Ni$_{3}$O$_{4}$ in I4$_{1}$/amd, B incorporated on the O sublattice, on 1 of 16 sublattice sites | DFT-HSE06 (remark: doubtful) | net μ$_{spin}$ per cell: 3 μB | largest local magnetic moment (spin contribution): 1.959 μB
BeI$_{3}$Rb in C2/m, neutral I vacancy defect (3-fold site), 30-site supercell | DFT-r2SCAN | net μ$_{spin}$ per cell: 1 μB | largest local magnetic moment (spin contribution): 0.214 μB
As$_{4}$GaIn$_{3}$ in P$\bar{4}$m2, neutral As self-interstitial, 32-site supercell | r²SCAN0 (remark: doubtful) | net μ$_{spin}$ per cell: 1 μB
Al$_{2}$Ca$_{3}$P$_{4}$ in C2/c, Ge incorporated on the P sublattice (6-fold site), on 1 of 16 sublattice sites | r²SCAN+rVV10 | net μ$_{spin}$ per cell: 1 μB | largest local magnetic moment (spin contribution): 0.253 μB
MgZrNb2O8 in P2, Y substituting for Zr, 1 in 4 | Hartree-Fock (remark: doubtful: the cell isn't fully relaxed) | net μ$_{spin}$ per cell: 1 μB | largest local magnetic moment (spin contribution): 0.575 μB
tungsten sulfoselenide in P$\bar{6}$m2, neutral W antisite on the S site, 24-site supercell | rev-vdW-DF2 | net μ$_{spin}$ per cell: 2.002 μB | largest local magnetic moment (spin contribution): 1.252 μB
2H-silicon carbide, Rh incorporated on the Si sublattice, on 1 of 36 sublattice sites | DFT-r2SCAN (remark: doubtful) | net μ$_{spin}$ per cell: 1 μB | largest local magnetic moment (spin contribution): 0.360 μB
wolframite-type scandium tantalate, Li incorporated on the Sc sublattice, on 1 of 4 sublattice sites | DFT-PBEsol (remark: doubtful: the run may have ended in a false, metastable or unconverged electronic or spin state) | net μ$_{spin}$ per cell: 2 μB
Y2ScInN4 in C2/m, neutral Sc vacancy (site 1 of 2), 32-atom cell | r²SCAN+D3(BJ) | net μ$_{spin}$ per cell: 3 μB | largest local magnetic moment (spin contribution): 0.458 μB
MgS$_{4}$Zn$_{3}$ in Cm, Ga incorporated on the Zn sublattice (site 1 of 3), on 1 of 12 sublattice sites | RS-DDH (remark: doubtful) | net μ$_{spin}$ per cell: 0.500 μB | largest local magnetic moment (spin contribution): 0.141 μB
AsGa$_{4}$In$_{2}$N$_{5}$ in P3, neutral N vacancy defect (next to 4 Ga), 36-site supercell | DFT-r2SCAN (remark: doubtful) | net μ$_{spin}$ per cell: 0.481 μB | largest local magnetic moment (spin contribution): 0.020 μB
GST124 in R3m, Ti incorporated on the Ge sublattice, on 1 of 7 sublattice sites | PBE0 | net μ$_{spin}$ per cell: 2 μB | largest local magnetic moment (spin contribution): 1.008 μB
Hf3S5Te in P31m, neutral Hf vacancy, 54-atom cell | vdW-DF2 (remark: doubtful: the moment doesn't fit the electron count, so bands are partly filled on this k-mesh) | net μ$_{spin}$ per cell: 0.858 μB | largest local magnetic moment (spin contribution): 0.355 μB
YVO3 in Pnma, Se substituting for O (5-fold site), 1 in 24 | r²SCAN+rVV10 | net μ$_{spin}$ per cell: 16 μB | largest local magnetic moment (spin contribution): 1.632 μB
O$_{4}$Sn$_{2}$Ti in P4$_{2}$/mbc, Hf incorporated on the Sn sublattice, on 1 of 8 sublattice sites | DFT-r2SCAN | net μ$_{spin}$ per cell: 2 μB | largest local magnetic moment (spin contribution): 0.390 μB
copper metasilicate in Pmma, Ti incorporated on the Cu sublattice, on 1 of 6 sublattice sites | rVV10 (remark: not the ground state) | net μ$_{spin}$ per cell: 3 μB | largest local magnetic moment (spin contribution): 0.525 μB
GeN$_{2}$Sr in P2$_{1}$/c, neutral N vacancy defect (3-fold site), 32-site supercell | DFT-PBEsol | net μ$_{spin}$ per cell: 1 μB | largest local magnetic moment (spin contribution): 0.109 μB
FeGeK$_{2}$Te$_{4}$ in I$\bar{4}$2m, neutral Fe vacancy defect, 32-site supercell | sX-LDA | net μ$_{spin}$ per cell: 14 μB | largest local magnetic moment (spin contribution): 4.326 μB
HgSeTe$_{2}$Zn$_{2}$ in P3m1, Au incorporated on the Zn sublattice (site 2 of 4), on 1 of 12 sublattice sites | optPBE-vdW (remark: doubtful) | net μ$_{spin}$ per cell: 0.329 μB | largest local magnetic moment (spin contribution): 0.024 μB
thortveitite-type scandium pyrogermanate, Bi incorporated on the Ge sublattice, on 1 of 6 sublattice sites | DFT-r2SCAN | net μ$_{spin}$ per cell: 1 μB | largest local magnetic moment (spin contribution): 0.241 μB
lithium niobate-type magnesium titanate, Ir incorporated on the Ti sublattice, Ir doping level: 7.14% | DFT-r2SCAN | net μ$_{spin}$ per cell: 1 μB | largest local magnetic moment (spin contribution): 0.539 μB
CaTiN2 in Pmmn, Si substituting for N (6-fold site), 1 in 16 | r²SCAN+D3(BJ) | net μ$_{spin}$ per cell: 1 μB | largest local magnetic moment (spin contribution): 0.284 μB
P in Amm2, neutral P vacancy (site 4 of 4), 24-atom cell | DFT (LDA) | net μ$_{spin}$ per cell: 0.908 μB | largest local magnetic moment (spin contribution): 0.413 μB
AgFNiO$_{4}$S in P$\bar{1}$, neutral F vacancy defect, 32-site supercell | DFT-r2SCAN (remark: doubtful: two programs disagree under PBEsol) | net μ$_{spin}$ per cell: 1 μB